1. alpha-quartz silicon(IV) oxide (space group P3$_2$21), defect pair of Mg replacing Si and K at an interstitial site (Mg$_\text{Si}$–K$_\text{i}$): r2SCAN meta-GGA pairing energy for Mg$_\text{Si}^{-1}$ + K$_\text{i}^{+1}$ -> (Mg$_\text{Si}$-K$_\text{i}$)$^{0}$ (positive means attraction) 1.70 eV, pairing energy for Mg$_\text{Si}^{-2}$ + K$_\text{i}^{+1}$ -> (Mg$_\text{Si}$-K$_\text{i}$)$^{-1}$ (positive means attraction) 2.58 eV
2. α-aluminum(III) oxide, defect pair of Mg replacing Al and a vacancy on the Al sublattice (MgAl–VAl): HSE06 hybrid DFT (remark: Mg_Al–v_Al(+2) can rearrange into a lower defect; the host may rearrange around Mg_Al–v_Al(+2); Mg_Al–v_Al can rearrange into a lower defect; v_Al(+3) can rearrange into a lower defect; the host may rearrange around v_Al(+3); v_Al can rearrange into a lower defect) pairing energy for p-type limit, E$_F$ = E$_v$ (positive means attraction) 0.55 eV
3. beta-trisilicon tetranitride (space group P6$_3$/m), defect pair of C replacing N and antisite Si on the N sublattice (CN–SiN): HSE06 hybrid DFT pairing energy for C$_\text{N}^{-1}$ + Si$_\text{N}^{+1}$ -> (C$_\text{N}$-Si$_\text{N}$)$^{0}$ (positive means attraction) 2.42 eV, pairing energy for C$_\text{N}^{-1}$ + Si$_\text{N}^{-1}$ -> (C$_\text{N}$-Si$_\text{N}$)$^{-2}$ (positive means attraction) -0.23 eV
4. rutile germanium(IV) oxide (space group P4$_2$/mnm), defect pair of F replacing O and a vacancy on the Ge sublattice (FO–VGe): r2SCAN meta-GGA (remark: the host may rearrange around F_O–v_Ge(0); F_O–v_Ge can rearrange into a lower defect; the host may rearrange around v_Ge(-1); v_Ge can rearrange into a lower defect) pairing energy for F$_\text{O}^{+1}$ + V$_\text{Ge}^{-1}$ -> (F$_\text{O}$-V$_\text{Ge}$)$^{0}$ (positive means attraction) 1.76 eV